{"compound": "BiAu3Pd4", "space_group": "#139", "method": "r2SCAN meta-GGA", "number of electrons in occupied 6p states per Bi atom": 3.1, "centroid of the occupied Bi 6p PDOS (EF = 0) [eV]": -4.36}
{"compound": "CrOBr", "space_group": "Pmmn", "method": "HSE06 hybrid DFT", "theoretical bandgap [eV]": 2.77}
{"compound": "Cr2MoGe", "space_group": "#131", "method": "r2SCAN meta-GGA", "ρλ along the worst axis [×10⁻¹⁶ Ω m²]": 17.6}
{"compound": "Hf2GeN", "space_group": "#194", "method": "r2SCAN meta-GGA", "Hf 5d PDOS at EF (states/eV/Hf atom)": 0.46, "Ge 4s PDOS at EF (states/eV/Ge atom)": 0.023, "Ge 4p PDOS at EF (states/eV/Ge atom)": 0.27, "N 2p PDOS at EF (states/eV/N atom)": 0.069}
{"compound": "AgBO2", "space_group": "#15", "method": "r²SCAN+rVV10 shifted to the HSE06 gap", "refractive index in the long-wavelength limit": 1.86, "optical permittivity ε_opt": 3.48, "refractive index at a wavelength of 589 nm": 1.90, "birefringence in the long-wavelength limit": 0.049, "birefringence at 589 nm": 0.055, "Abbe number": 29}
{"compound": "CoAm2O4", "space_group": "P-1", "method": "r²SCAN+U", "shortest Co–O distance [Å]": 1.93, "shortest Am–O distance [Å]": 2.25}
{"compound": "InAsSe3S", "space_group": "#1", "method": "r²SCAN+rVV10", "incompressibility [GPa]": 23}
{"compound": "AlZn6Ca2", "space_group": "#164", "method": "r2SCAN meta-GGA", "absorption cross section per unit volume of a small sphere in water from 400 to 700 nm [μm²/μm³]": 17, "absorption cross section per unit volume of a small sphere in water from 700 to 1350 nm [μm²/μm³]": 2.3}
{"compound": "alpha-Ga2MnS4", "method": "r2SCAN meta-GGA", "elastic modulus c46 [GPa]": -9.0}
{"compound": "Au4Pt2Sr", "space_group": "#139", "method": "r2SCAN meta-GGA", "ρλ along the worst axis [×10⁻¹⁶ Ω m²]": 28.0}
{"compound": "Fe5Ti2SiB2", "space_group": "#127", "method": "r2SCAN meta-GGA", "main component Vzz of the EFG tensor at Ti [×10²¹ V/m²]": 2.85, "EFG asymmetry parameter η at the Ti site": 0.35, "modulus of the titanium nuclear quadrupole coupling e²Qq/h [MHz]": 17.1, "highest nuclear quadrupole resonance frequency of titanium [MHz]": 3.61, "main component Vzz of the EFG tensor at Si [×10²¹ V/m²]": 2.07, "EFG asymmetry parameter η at the Si site": 0.00}
{"compound": "GaAgCl4", "space_group": "#112", "method": "r²SCAN+rVV10 shifted to the HSE06 gap", "optical absorption edge at 1 μm⁻¹ (direct transitions only) [eV]": 4.70, "theoretical absorption onset relative to the band gap [eV]": 0.05, "optical absorption edge at 10 μm⁻¹ (direct transitions only) [eV]": 5.69, "direct-transition absorption coefficient α(589 nm) [per μm]": 0.00, "photovoltaic efficiency limit of a 0.5 μm film from direct optical transitions [%]": 0.0}
{"compound": "Mn2TaTi", "space_group": "#123", "method": "r2SCAN meta-GGA", "cell volume per atom [A^3/atom]": 13.7}
{"compound": "Ba2CuWO6", "space_group": "I4/mmm", "method": "r2SCAN meta-GGA", "elastic shear modulus [GPa]": 64.3, "Young modulus [GPa]": 165, "lateral contraction ratio ν": 0.29, "crystal density [g/cm^3]": 7.61, "bulk modulus B [GPa]": 119, "AU": 0.62}
{"compound": "Pu3PaRb3Se8", "space_group": "#166", "method": "HSE06 hybrid DFT", "theoretical lowest direct bandgap [eV]": 1.90}
{"compound": "SnLa4Sb2", "space_group": "#122", "system": "121Sb Mössbauer effect", "method": "r²SCAN+rVV10", "δ(Sb) relative to InSb [mm/s]": 1.22, "Sb quadrupole coupling constant [mm/s]": -3.22, "main component Vzz of the EFG tensor at Sb [×10²¹ V/m²]": 7.35, "EFG asymmetry parameter η at the Sb site": 0.21}
{"compound": "Cr2Cs3H9", "space_group": "#194", "method": "r2SCAN meta-GGA", "cell volume per atom [A^3/atom]": 19.1}
{"compound": "ordered Ba2.5Ca0.5Au2", "space_group": "#12", "method": "r2SCAN meta-GGA", "density of states at the Fermi level [per eV per atom]": 0.65}
{"compound": "ZrTi2TaN4", "space_group": "P2/m", "method": "r2SCAN meta-GGA", "ε′(633 nm)": -15, "imaginary part of the relative permittivity at 633 nm": 3.4}
{"compound": "Cr3AlZn2Se8", "space_group": "#166", "method": "r2SCAN meta-GGA", "average spin moment per Cr atom including induced moments [μB]": 3}
{"compound": "AuPt3Ni2", "space_group": "#123", "method": "r2SCAN meta-GGA", "reflectivity (450 nm) [%]": 64, "reflectivity (550 nm) [%]": 67, "reflectivity (633 nm) [%]": 69, "reflectivity (650 nm) [%]": 69}
{"compound": "monoclinic W18O49", "method": "HSE06 hybrid DFT", "theoretical bandgap [eV]": 0.00}
{"compound": "Au2BaGe2", "space_group": "#129", "method": "r2SCAN meta-GGA", "interband ε2 at 0.5 eV": 61, "interband ε2 at 0.75 eV": 37, "interband ε2 at 1 eV": 19, "interband ε2 at 1.25 eV": 20, "interband ε2 at 1.5 eV": 18, "interband ε2 at 2 eV": 13}
{"compound": "fcc Tm", "method": "r2SCAN meta-GGA", "number of electrons in occupied 5d states per Tm atom": 2.1, "centroid of the occupied Tm 5d PDOS (EF = 0) [eV]": -1.01}
{"compound": "Nb3C2S", "space_group": "#194", "method": "r2SCAN meta-GGA", "interband ε2 at 0.5 eV": 59, "interband ε2 at 0.75 eV": 65, "interband ε2 at 1 eV": 65, "interband ε2 at 1.25 eV": 55, "interband ε2 at 1.5 eV": 48, "interband ε2 at 2 eV": 23}
{"compound": "GdTl9Te6", "space_group": "#87", "method": "r²SCAN+rVV10", "elastic modulus c16 [GPa]": 1.3}
{"compound": "Ga2AuMg2", "space_group": "#12", "method": "r2SCAN meta-GGA", "mean atoms-in-molecules (AIM) basin volume for Mg [Å^3]": 6.9, "mean atoms-in-molecules (AIM) basin volume for Au [Å^3]": 31.5, "mean atoms-in-molecules (AIM) basin volume for Ga [Å^3]": 24.8}
{"compound": "IrPdPt6", "space_group": "P4/mmm", "method": "r2SCAN meta-GGA", "μ_0M_s [T]": 0.23, "DOS spin polarization at EF [%]": 5}
{"compound": "α-Li3N", "method": "r²SCAN shifted to the HSE06 gap", "refractive index in the long-wavelength limit": 2.18, "optical permittivity ε_opt": 4.74, "refractive index at a wavelength of 589 nm": 2.46, "birefringence in the long-wavelength limit": 0.039, "birefringence at 589 nm": 0.095, "optical absorption edge at 1 μm⁻¹ (direct transitions only) [eV]": 2.25, "observed": "refractive index = 2.12 (at 589 nm, only one index listed)"}
{"compound": "Fe2Pt3Au", "space_group": "P4/mmm", "method": "r2SCAN meta-GGA", "cell volume per atom [A^3/atom]": 14.8}
{"compound": "RuNa3O4", "space_group": "#12", "method": "r2SCAN meta-GGA", "elastic modulus c44 [GPa]": 39.3, "elastic modulus c55 [GPa]": 41.9, "elastic modulus c66 [GPa]": 56.8, "elastic modulus c15 [GPa]": 7.2, "elastic modulus c25 [GPa]": -2.4, "elastic modulus c35 [GPa]": 3.3}
{"compound": "In2Po5", "space_group": "#12", "method": "r²SCAN+rVV10", "main component Vzz of the EFG tensor at In [×10²¹ V/m²]": -6.45, "EFG asymmetry parameter η at the In site": 0.14, "modulus of the indium nuclear quadrupole coupling e²Qq/h [MHz]": 120, "highest nuclear quadrupole resonance frequency of indium [MHz]": 20.0}